{"compound": "AlGe3N5", "space_group": "P2_1", "method": "DFT (r2SCAN)", "ΔH_f [eV atom⁻¹]": -0.45}
{"compound": "Mg3W5Ag2", "space_group": "Cmme", "method": "DFT (r2SCAN)", "ΔH_f [eV atom⁻¹]": 0.02}
{"compound": "Ca2CuIn", "space_group": "P2_1/m", "method": "DFT (r2SCAN)", "ΔH_f [eV atom⁻¹]": -0.31}
{"compound": "InRuO3", "space_group": "Pnma", "method": "r2SCAN+rVV10", "ΔH_f [eV atom⁻¹]": -1.36}
{"compound": "Hf2Se5", "space_group": "Pmm2", "method": "r2SCAN+rVV10", "ΔH_f [eV atom⁻¹]": -1.24}
{"compound": "ZnCo2HfO6", "space_group": "C2/m", "method": "r2SCAN+U", "ΔH_f [eV atom⁻¹]": -2.05}
{"compound": "Y2NbO5", "space_group": "Pnma", "method": "DFT (r2SCAN)", "ΔH_f [eV atom⁻¹]": -3.43}
{"compound": "NaCoMn2S4", "space_group": "Pmn21", "method": "DFT (r2SCAN)", "ΔH_f [eV atom⁻¹]": -0.93}
{"compound": "ScZrVFe3", "space_group": "P6_3mc", "method": "DFT (r2SCAN)", "ΔH_f [eV atom⁻¹]": -0.14}
{"compound": "RuTa3S8", "space_group": "Imm2", "method": "optB86b-vdW", "ΔH_f [eV atom⁻¹]": -0.98}
{"compound": "Ag2NbO3", "space_group": "P-3", "method": "DFT (r2SCAN)", "ΔH_f [eV atom⁻¹]": -1.73}
{"compound": "Nb4GaC2", "space_group": "Cmcm", "method": "DFT (r2SCAN)", "ΔH_f [eV atom⁻¹]": -0.59}
{"compound": "YTi3Mo2Fe12", "space_group": "P-62m", "method": "DFT (r2SCAN)", "ΔH_f [eV atom⁻¹]": -0.01}
{"compound": "CuHgF7", "space_group": "P-1", "method": "DFT (r2SCAN)", "ΔH_f [eV atom⁻¹]": -1.26}
{"compound": "strontium mononitride", "space_group": "C2/m", "method": "DFT (r2SCAN)", "ΔH_f [eV atom⁻¹]": -0.68}
{"compound": "MnFeSn4", "space_group": "P4/nbm", "method": "DFT (r2SCAN)", "ΔH_f [eV atom⁻¹]": 0.07}